At the TASK level, a single oxygen vacancy with an added NH unit near the amorphous HfO₂/amorphous InGa₃Zn₂O₈ heterointerface (within non-crystalline HfO₂, 0.2 Å from interface no. 1) (remark: one site in one model; shallow levels aren't counted; the passivant doesn't stay bonded at the defect; includes a wider rearrangement of the stack) shows a stable charge state at the a-InGa₃Zn₂O₈ VBM of 4 e and a stable charge q with the Fermi energy at the amorphous InGa₃Zn₂O₈ conduction-band edge of 0.00 e.

At the HSE06 level, W_Ga defect near the interface between amorphous Al₂O₃ and the amorphous InGa₃Zn₂O₈ beneath it (within non-crystalline InGa₃Zn₂O₈, 6.3 Å from interface no. 1) (remark: one site in one model; shallow levels aren't counted; includes a wider rearrangement of the stack) shows a stable charge state at the a-InGa₃Zn₂O₈ VBM of 3 e and a stable charge q with the Fermi energy at the amorphous InGa₃Zn₂O₈ conduction-band edge of 2 e.